{"formula": "GaLa2Pd", "sg": "P4/mmm", "case": "(110) slab, 10.3 Å slab", "xc": "PET-OMat-S (machine-learned potential)", "surface energy [J m⁻²]": 0.7}
{"formula": "BiBr5ClInRb2", "sg": "P1", "xc": "hybrid DFT (HSE06)", "mean atomic volume [A^3/atom]": 40}